DFT results

Within transition-state theory on r2SCAN+rVV10, the reaction O-H* + O-Co(C5H5)* → (O)2Co* + CpH (later ligand exchange; following O-H* + CoCp2 → O-Co(C5H5)* + CpH; the grafted Co is bonded to one O and one OH of the surface) on a-SiO2 surface, OH coverage 4.1 nm⁻² (1.45 nm² cell) (remark: this method missed its lab check on barriers; a spin crossing wasn't calculated; one patch of a glass that a learned potential made; the products lie above the transition state) is found to have a log10 of the rate constant in s⁻¹ at 100 °C of 0.3, a log10 of the rate constant in s⁻¹ at 200 °C of 3.0, a log10 of the rate constant in s⁻¹ at 300 °C of 4.7 and a log10 of the rate constant in s⁻¹ at 400 °C of 6.0.

The reaction AlCl3 → AlCl2* + Cl* (dissociative adsorption) on Ir(111) surface, no adsorbates or surface termination groups (1.02 nm² cell) was studied in transition-state theory on r2SCAN+rVV10 (remark: this method missed its lab check on barriers), where its common logarithm of the rate constant in s⁻¹ for the adsorbed reactant to cross the barrier at 100 °C equals 8.3, its common logarithm of the rate constant in s⁻¹ for the adsorbed reactant to cross the barrier at 200 °C equals 9.2, its common logarithm of the rate constant in s⁻¹ for the adsorbed reactant to cross the barrier at 300 °C equals 9.9 and its common logarithm of the rate constant in s⁻¹ for the adsorbed reactant to cross the barrier at 400 °C equals 10.3.

Within transition-state theory on HSE06-D3(BJ)//r2SCAN+rVV10, the reaction NH3(g) → NH2* + H* (dissociative adsorption; NH2 goes to the Si atom and H to the Ge atom) at the two atoms of one dimer (bare Si and bare Ge) on otherwise hydrogen-terminated Si(001) 2x1 surface (2.36 nm² cell) (remark: r2SCAN+rVV10 missed its lab check on barriers) is found to have a common logarithm of the rate constant in s⁻¹ for the adsorbed reactant to cross the barrier at 1000 °C of 9.2.

Within transition-state theory on HSE06-D3(BJ)//r2SCAN+rVV10 with a ωB97M-V cluster correction, the reaction SiH2Cl2(g) → SiH2Cl* + Cl* (dissociative adsorption) at the two atoms of the upper terrace's last dimer (bare Si and bare Si) on otherwise hydrogen-covered silicon (001)-(2×1) surface with SB steps in the rebonded configuration (4.73 nm² cell) (remark: r2SCAN+rVV10 missed its lab check on barriers) is found to have a common logarithm of the rate constant in s⁻¹ for the adsorbed reactant to cross the barrier at 800 °C of 11.2 and a common logarithm of the rate constant in s⁻¹ for the adsorbed reactant to cross the barrier at 1000 °C of 11.3.

Within transition-state theory on rev-vdW-DF2//r2SCAN+rVV10, the reaction O-H* + Ta(NMe2)5 → O-Ta(NMe2)4* + HNMe2 (first ligand exchange) on amorphous HfO2 with 6.7 OH per nm² (1.19 nm² cell) (remark: r2SCAN+rVV10 missed its lab check on barriers; a barrierless path may exist; a more strongly bound state lies off this path; one patch of a glass that a learned potential made) is found to have a common logarithm of the rate constant in s⁻¹ for the adsorbed reactant to cross the barrier at 100 °C of 9.1, a common logarithm of the rate constant in s⁻¹ for the adsorbed reactant to cross the barrier at 200 °C of 9.7, a common logarithm of the rate constant in s⁻¹ for the adsorbed reactant to cross the barrier at 300 °C of 10.1 and a common logarithm of the rate constant in s⁻¹ for the adsorbed reactant to cross the barrier at 400 °C of 10.3.

Within transition-state theory on HSE06-D3(BJ)//r2SCAN+rVV10, the etch step (*Ge)2(*GeH)GeH + H2O(g) + H2O(g) → (*Ge)2(*GeH)Ge(OH) + H2(g) + H2O(g) (H2O replacing H, with a second H2O as the proton's relay) on hydrogen-passivated Ge(100)-2×1 surface with one hydrogen atom on each dimer atom (1.28 nm² cell) (remark: r2SCAN+rVV10 missed its lab check on barriers) is found to have a log10 of the rate constant in s⁻¹ for passage from the adsorbed state through the TS at 25 °C of -17.1, a log10 of the rate constant in s⁻¹ for passage from the adsorbed state through the TS at 250 °C of -5.6 and a log10 of the rate constant in s⁻¹ for passage from the adsorbed state through the TS at 600 °C of 0.5.

The reaction In (second layer) + Si (top layer) → In (top layer) + Si (second layer) (direct exchange between the top two layers; the two bonded atoms swap places directly, with no adatom or vacancy to help) on clean Si(001)-2×1, strained by −1.5% in its plane (2.29 nm² cell) was studied in transition-state theory on RPBE//r2SCAN+rVV10 (remark: not checked against measurements; the surface rearranged as it relaxed), where its log10 of the rate constant in s⁻¹ at 400 °C equals 9.4, its log10 of the rate constant in s⁻¹ at 600 °C equals 10.3, its log10 of the rate constant in s⁻¹ at 800 °C equals 10.9 and its log10 of the rate constant in s⁻¹ at 1000 °C equals 11.3.

Within transition-state theory on r2SCAN+rVV10, the reaction W(CO)5* → W(CO)4* + CO* (further dissociation; following W(CO)6 → W(CO)5* + CO*; the grafted W is bonded to four Ru of the surface) on Ru(0001) surface, no adsorbates or surface termination groups (1.01 nm² cell) (remark: not checked against measurements; the saddle may be that of another motion) is found to have a log10 k (s⁻¹) for barrier crossing starting from an intermediate, 100 °C of 8.3, a log10 k (s⁻¹) for barrier crossing starting from an intermediate, 200 °C of 9.3, a log10 k (s⁻¹) for barrier crossing starting from an intermediate, 300 °C of 10.0 and a log10 k (s⁻¹) for barrier crossing starting from an intermediate, 400 °C of 10.4.